{"compound": "single F-for-O substitution in amorphous-phase InGaZnO4", "method": "HISS", "remark": "a learned potential made the glass; not checked against measurements; some sites trap no further electrons; some of its traps are shallow in r2SCAN, and may ionise in a larger cell", "standard deviation over sites of the transition level (+1/-1) [eV]": 0.42}
{"compound": "interstitial H in amorphous In-Ga-Zn oxide (In:Ga:Zn = 2:3:1)", "method": "r²SCAN", "remark": "a learned potential made the glass; not checked against measurements; the RPA puts such levels lower in energy; some of its traps are shallow in r2SCAN, and may ionise in a larger cell", "standard deviation over sites of the transition level (+1/-1) [eV]": 0.26, "standard deviation over sites of the transition level (+1/-1, after any downhill hop at each charge) [eV]": 0.25}
{"compound": "substitutional F at the O site in a-InGaZnO with In:Ga:Zn = 1:3:2", "method": "HISS", "remark": "a learned potential made the glass; not checked against measurements; some of its traps are shallow in r2SCAN, and may ionise in a larger cell", "standard deviation over sites of the transition level (+1/-1) [eV]": 0.19}
{"compound": "oxygen vacancy in amorphous mixed Ga–Zn oxide, metal ratio Ga:Zn = 2:1", "method": "HSE", "remark": "a learned potential made the glass; not checked against measurements; the RPA puts such levels lower in energy", "standard deviation over sites of the transition level (+2/0) [eV]": 0.30, "standard deviation over sites of the transition level (+2/0, after any downhill hop at each charge) [eV]": 0.35, "standard deviation over sites of the transition level (+2/0, with both charges kept at one site) [eV]": 0.29}
{"compound": "substitutional N at the O site in a-InGaZnO with In:Ga:Zn = 3:1:2", "method": "r²SCAN", "remark": "a learned potential made the glass; not checked against measurements, and a related check on crystals missed", "standard deviation over sites of the transition level (+1/-1) [eV]": 0.23, "standard deviation over sites of the transition level above valence band (+1/-1) [eV]": 0.26}
{"compound": "one H atom captured in an O vacancy in a-InGaZnO_x (In:Ga:Zn = 2:1:1)", "method": "r²SCAN", "remark": "a learned potential made the glass; not checked against measurements; the RPA puts such levels lower in energy; some of its traps are shallow in r2SCAN, and may ionise in a larger cell", "standard deviation over sites of the transition level (+1/-1) [eV]": 0.26, "standard deviation over sites of the transition level (+1/-1, after any downhill hop at each charge) [eV]": 0.22}
{"compound": "interstitial H in a non-crystalline In-Ga-Zn mixed oxide (In:Ga:Zn = 5:1:3 by moles of metal)", "method": "HISS", "remark": "a learned potential made the glass; not checked against measurements", "standard deviation over sites of the transition level (+1/-1, counting only the hydride at -1) [eV]": 0.22}
{"compound": "Cl on O's site in amorphous In-Zn oxide (In:Zn = 1:1)", "method": "HISS", "remark": "a learned potential made the glass; not checked against measurements; some sites trap no further electrons; some of its traps are shallow in r2SCAN, and may ionise in a larger cell", "standard deviation over sites of the transition level (+1/-1) [eV]": 0.33}